compound	case	theory	remark	result
Sr2TiO4:Zr (Ruddlesden-Popper structure, 1 Zr in place of Ti per 4 f.u.)	sp. gr. P4/m, zero external stress, indexed on the ideal Ruddlesden-Popper cell, b ≥ a	r²SCAN+rVV10	not checked against measurements	length of lattice vector a 3.916 Å; lattice parameter b 3.916 Å; lattice parameter c 12.703 Å; unit-cell volume per formula unit (V/Z) 97.38 Å^3; ⟨B–X–B⟩ angle (B = octahedral cation, X = bridging anion) 171.3 degrees
hydrogen-passivated (2×1) reconstruction of the silicon (001) surface, outside the reaction site	reaction AsH2C(CH3)3(g) → AsHC(CH3)3* + H* (dissociative adsorption) at the two atoms of one dimer (bare Si and bare Si), slab model with a 2.36 nm² lateral cell	r²SCAN+rVV10	-	ΔE_ZPE of the intrinsic activation barrier (adsorbed state → TS) -0.07 eV; zero-point energy correction to the transition-state energy relative to the separated reactants -0.04 eV; ΔZPE_ads before reaction 0.03 eV; zero-point vibrational energy (ZPVE) correction to the reaction energy of the product relative to the separated reactants 0.02 eV
H-covered Si(110)	neutral N atom on Si's site, 1.25 nm² cell	r²SCAN+rVV10	this method missed its lab check	segregation energy from the sixth atomic layer to the top atomic layer, with that site's H gone to the gas as ½ H2 (negative if favourable) -1.97 eV
clean (2 × 1) Ge(001) surface	band of the Ge-Si stretch of SiH2 bonded to Ge and Si (one mode per cell) at the reacting site after the step Si2H6(g) → Si2H5* + H* (at neighbouring atoms of two dimers in one row (bare Ge and bare Ge)), computational cell 2.6 nm² in area	r²SCAN+rVV10	the product may have lower forms	mean bond length ⟨r⟩ of the stretching bonds 2.379 Å; k∥ (Cartesian, interatomic, along the bond) 8.2 eV/Å²; proportion of the band due to the named motion 76 %